First-principles data

Within r2SCAN+rVV10, Na2RhH2 in I4/mmm is found to have a volumetric mass density of 3.97 g/cm3, a decomposition energy ΔE_d (compound minus competing phases) of 159 meV per atom, a cohesion energy of 2.67 eV atom⁻¹ and a total density of states (TDOS) at E_F of 0.20 per eV per atom. Within PBEsol, Pd₂CoIn in I4/mmm, #139 is found to have a volumetric mass density of 10.76 g/cm3 and a total density of states (TDOS) at E_F of 1.33 per eV per atom. Sn2SbO6 in P3 was studied in r2SCAN+rVV10, where its volumetric mass density equals 6.70 g/cm3, its decomposition energy ΔE_d (compound minus competing phases) equals 117 meV per atom and its cohesion energy equals 4.69 eV atom⁻¹. Mn₂CrSbS₆ in Cm, #8 was studied in r2SCAN+U+rVV10, where its volumetric mass density equals 3.95 g/cm3, its decomposition energy ΔE_d (compound minus competing phases) equals 58 meV per atom and its total density of states (TDOS) at E_F equals 0.16 per eV per atom. Within r2SCAN+rVV10, Si₃ON₃Cl in Pca2₁, #29 (without spin polarization) is found to have a volumetric mass density of 2.66 g/cm3 and a cohesion energy of 5.83 eV atom⁻¹. Within r2SCAN+rVV10, AgZn2InSe4 in Pmn21 is found to have a volumetric mass density of 5.58 g/cm3, a decomposition energy ΔE_d (compound minus competing phases) of 13 meV per atom and a cohesion energy of 3.15 eV atom⁻¹. W3O5 in C2/m was studied in r2SCAN, where its volumetric mass density equals 10.57 g/cm3, its decomposition energy ΔE_d (compound minus competing phases) equals 140 meV per atom, its cohesion energy equals 6.59 eV atom⁻¹ and its total density of states (TDOS) at E_F equals 0.24 per eV per atom. Within r2SCAN+U, Cd₃Ni₂SnO₇ in R-3m, #166 is found to have a volumetric mass density of 5.32 g/cm3 and a decomposition energy ΔE_d (compound minus competing phases) of 556 meV per atom. Within r2SCAN, W₃Ni in P-1, #2 is found to have a volumetric mass density of 17.44 g/cm3, a decomposition energy ΔE_d (compound minus competing phases) of 43 meV per atom and a cohesion energy of 7.12 eV atom⁻¹. Within r2SCAN, VZnC in P-1, #2 is found to have a volumetric mass density of 5.99 g/cm3, a decomposition energy ΔE_d (compound minus competing phases) of 82 meV per atom, a cohesion energy of 4.91 eV atom⁻¹ and a total density of states (TDOS) at E_F of 0.36 per eV per atom. Within r2SCAN+U+rVV10, Cu₄PtO₅ in C2/m, #12 is found to have a volumetric mass density of 7.66 g/cm3, a decomposition energy ΔE_d (compound minus competing phases) of 104 meV per atom and a total density of states (TDOS) at E_F of 0.22 per eV per atom. Within r2SCAN+U, Mn₂WO₅ in Pbca, #61 is found to have a volumetric mass density of 5.95 g/cm3 and a decomposition energy ΔE_d (compound minus competing phases) of 18 meV per atom. ε1-tricopper germanide in Pmmn, #59 (without spin polarization) was studied in r2SCAN+rVV10, where its volumetric mass density equals 8.95 g/cm3, its cohesion energy equals 4.11 eV atom⁻¹ and its total density of states (TDOS) at E_F equals 0.259 per eV per atom. Within r2SCAN, YRhZnSi in Pmmm, #47 is found to have a volumetric mass density of 6.64 g/cm3, a decomposition energy ΔE_d (compound minus competing phases) of 18 meV per atom, a cohesion energy of 4.82 eV atom⁻¹ and a total density of states (TDOS) at E_F of 0.50 per eV per atom. Within r2SCAN+U, HfTi₂O₅ in Cmcm, #63 is found to have a volumetric mass density of 5.76 g/cm3 and a decomposition energy ΔE_d (compound minus competing phases) of 26 meV per atom. Within r2SCAN, ruthenium tetraoxide in C2/c, #15 (without spin polarization) is found to have a volumetric mass density of 3.50 g/cm3 and a cohesion energy of 4.21 eV atom⁻¹. Measurements on RuO4 (monoclinic, C2/c) find a density of 3.29 g/cm³ (298 K). AgGa₂ZrO₆ in P2₁/c, #14 was studied in r2SCAN, where its volumetric mass density equals 5.74 g/cm3, its decomposition energy ΔE_d (compound minus competing phases) equals 172 meV per atom and its cohesion energy equals 5.17 eV atom⁻¹. Li₂Si in I4/mmm, #139 was studied in r2SCAN, where its volumetric mass density equals 1.51 g/cm3, its decomposition energy ΔE_d (compound minus competing phases) equals 132 meV per atom, its cohesion energy equals 2.75 eV atom⁻¹ and its total density of states (TDOS) at E_F equals 0.26 per eV per atom. Measurements on Li2Si (C2/m) find a density of 1.364 g/cm³. YCu₃Ge₂ in P4/nmm, #129 was studied in r2SCAN, where its volumetric mass density equals 7.42 g/cm3, its decomposition energy ΔE_d (compound minus competing phases) equals 19 meV per atom, its cohesion energy equals 4.37 eV atom⁻¹ and its total density of states (TDOS) at E_F equals 0.23 per eV per atom. NaCu₃O₄ in Pm-3n, #223 was studied in r2SCAN+U, where its volumetric mass density equals 5.78 g/cm3 and its total density of states (TDOS) at E_F equals 0.187 per eV per atom. Within r2SCAN+rVV10, MgNb2RuSe6 in P2/m is found to have a volumetric mass density of 6.58 g/cm3, a decomposition energy ΔE_d (compound minus competing phases) of 78 meV per atom, a cohesion energy of 4.75 eV atom⁻¹ and a total density of states (TDOS) at E_F of 0.13 per eV per atom. barium zirconium borate in R-3, #148 was studied in r2SCAN, where its volumetric mass density equals 4.37 g/cm3, its decomposition energy ΔE_d (compound minus competing phases) equals -23 meV per atom and its cohesion energy equals 6.89 eV atom⁻¹. Within r2SCAN, SrCaSc₂O₅ in P4/mmm, #123 is found to have a volumetric mass density of 4.00 g/cm3, a decomposition energy ΔE_d (compound minus competing phases) of 124 meV per atom and a cohesion energy of 6.33 eV atom⁻¹. KMn₂Zn₂P₃ in R-3m, #166 was studied in r2SCAN, where its volumetric mass density equals 3.85 g/cm3 and its cohesion energy equals 3.00 eV atom⁻¹. Within r2SCAN+U, CuMgGeVO6 in P-1 is found to have a volumetric mass density of 4.66 g/cm3. Within r2SCAN+rVV10, BePtSe₃ in Cmcm, #63 is found to have a volumetric mass density of 6.80 g/cm3, a decomposition energy ΔE_d (compound minus competing phases) of 242 meV per atom, a cohesion energy of 4.02 eV atom⁻¹ and a total density of states (TDOS) at E_F of 0.14 per eV per atom. Within r2SCAN+U, dimolybdenum pentoxide in Pc, #7 is found to have a volumetric mass density of 3.66 g/cm3. Rh₂GeS₅ in P-1, #2 was studied in r2SCAN+rVV10, where its volumetric mass density equals 4.95 g/cm3, its decomposition energy ΔE_d (compound minus competing phases) equals 112 meV per atom and its cohesion energy equals 4.33 eV atom⁻¹. VSe in R-3m was studied in r2SCAN+rVV10, where its volumetric mass density equals 5.88 g/cm3, its decomposition energy ΔE_d (compound minus competing phases) equals 40 meV per atom and its cohesion energy equals 4.84 eV atom⁻¹. elemental gallium in Cmcm, #63 was studied in r2SCAN, where its volumetric mass density equals 6.39 g/cm3, its cohesion energy equals 2.76 eV atom⁻¹ and its total density of states (TDOS) at E_F equals 0.307 per eV per atom. Measurements on Ga (Cmce) find a cohesive energy of 272 kJ/mol. Measurements on Ga (face-centred orthorhombic, Cmce) find a density of 5.91 g/cm³ (293 K). KLiLa5MoTc4O18 in P21 was studied in HSE06, where its volumetric mass density equals 6.68 g/cm3 and its decomposition energy ΔE_d (compound minus competing phases) equals 24 meV per atom. Within r2SCAN, ScHf₃N₅ in Cmcm, #63 is found to have a volumetric mass density of 9.99 g/cm3, a decomposition energy ΔE_d (compound minus competing phases) of 26 meV per atom and a cohesion energy of 7.15 eV atom⁻¹.